Simulation summary

Q: What does RPBE//rev-vdW-DF2 give for the dissociation of adsorbed NH3 into adsorbed NH2 and H on Cl-precovered Rh(211) (5.6 Cl atoms per nm²) (slab cell with a surface area of 1.07 nm²) (remark: the barrier may be too high, as the path starts above the reactants' lowest state; the layer rearranges into a higher form than its reference, and a lower one may exist; any barrier to entering the layer is left out)?
A: The transition-state energy relative to the gas-phase reactant is 1.05 eV.

Task: estimate the r²SCAN on HSE06 geometries result for a tantalum interstitial defect in α-Al2O3 (charge +1, spin 1, about S6 symmetry, nucleus: Al with 6 O at 1.83 to 1.98 Å, 3.69 Å from the atom with the most spin, mean of 6 alike) (remark: the sign means little, as η is near 1).
Answer: quadrupole coupling constant CQ(²⁷Al) 3.08 MHz

Task: estimate the r²SCAN+rVV10 result for the band of the O-H stretch of hydrogen-bonded OH bonded to Hf and In (one mode per cell) at the reacting site after the step O-H* + InMe3 → O-InMe2* + CH4 on hydroxylated m-HfO2(-111) surface (OH coverage: 2.3 nm⁻² terminal, 2.3 nm⁻² bridging) (1.3 nm² per periodic cell) (remark: not checked against measurements; noisy force constants; the product may have lower forms).
Answer: IR intensity per cell with the field normal to the surface 0.0 km/mol

Q: What does HISS give for fluorine at the oxygen position in orthorhombic Si2N2O in #36 (M_tot = 0 μ_B at q = +1, M_tot = 1 μ_B at q = 0) (remark: one charge is never the lowest (negative U); this method missed its lab check)?
A: The (+/0) CTL above the VBM is 5.03 eV and the (+/0) CTL below the CBM is 2.40 eV.

Task: estimate the r²SCAN ΔSCF on r²SCAN+rVV10 geometries result for an F atom (in F4S, which has no bond to the surface; bonded to S; accepting an H bond from N; one of 2 alike) of reacted SF6 (split into F4S (with no bond to the surface) and 2 × F (on Si)) on Si(100)-(2×1) with every dimer capped by one NH2 and one H, the NH2 groups aligned on one side of the row (areal coverage of 0.85 per square nanometer) (remark: not checked against measurements; other products may be lower).
Answer: EB(F 1s) − EB(F 1s, F bonded to S in SF6 gas) -4.55 eV, ΔBE_initial(F 1s) vs. F bonded to S in SF6(g) -2.25 eV and final-state term of ΔBE(F 1s) vs. gas-phase SF6 (reference F bonded to S) -2.30 eV

Q: What does PBEsol ΔSCF on HSE06 geometries give for an O atom (bonded to 2 Si at 1.62 to 1.68 Å with an angle of 116°; 3.0 Å from the defect's centre; 0.4 Å into the amorphous SiO2 from the interface) at a Ge dangling bond (backed by two Si and one Ge) (charge 0; spin moment 1 μB; 1.4 Å into the Si0.75Ge0.25 from the interface) in a stack of SiO2 on unstrained Si0.75Ge0.25(001) (remark: atoms' shifts narrowly missed their lab check; one small model of the interface; the alloy is an ordered stand-in; the mean of any spin-split line)?
A: The O 1s core-level shift with respect to the mean binding energy in the interior of a-SiO2 without the defect is -1.39 eV.

Q: What does RPBE//rev-vdW-DF2 give for the reaction Mo(CH2CHCH2)Cp(CO)2* → Mo(cyclo[CCHCHCHCH])(CH2CHCH2)(CO)2* + H* on Mo(111) (remark: this method puts whole depositions too far uphill)?
A: The ΔrE for separately adsorbed species is -0.23 eV.

Task: estimate the PBEsol on HSE06 geometries result for phosphorus at the carbon position neighboring vanadium at the silicon position in 4H-SiC (4H polytype, charge 0, spin 1, on the quasi-cubic site of C and the quasi-cubic site of Si, about C3v symmetry, nucleus: Si with 4 C at 1.84 to 1.90 Å, 3.17 Å from the atom with the most spin, mean of 6 alike) (remark: the isotropic part lacks core polarization).
Answer: ²⁹Si a_iso -7.29 MHz and silicon-29 dipolar hyperfine coupling constant (A∥ − A_iso)/2 -0.54 MHz